{"formula": "hexagonal ordered ScTe0.5Se0.5", "sg": "P63/mmc", "xc": "SCAN+rVV10", "calculated band-gap energy [eV]": 0.00}